Computed values

We ran r2SCAN on La5Pb3Se (P63/mcm) and found that its cell volume per atom is 32.9 Å³ per atom.
We ran r2SCAN on Mg2RhGe (P63/mmc) and found that its cell volume per atom is 17.3 Å³ per atom.
When AgMgInSe₃ (Cm) is calculated with r2SCAN, the cell volume per atom is 27.4 Å³ per atom.
When Ca3ZnO (Imma) is calculated with r2SCAN, the cell volume per atom is 22.1 Å³ per atom.
When ordered ZnTe₀.₈Se₀.₂ (Imm2) is calculated with r2SCAN+rVV10, the cell volume per atom is 26.9 Å³ per atom.
When La₆Ge₂AsTe₃ (C2/m) is calculated with r2SCAN+rVV10, the cell volume per atom is 32.2 Å³ per atom.
When antiperovskite Ti₃InN is calculated with r2SCAN, the cell volume per atom is 14.8 Å³ per atom.
We ran r2SCAN+rVV10 on Hg4Se3S (P-4m2) and found that its cell volume per atom is 28.1 Å³ per atom.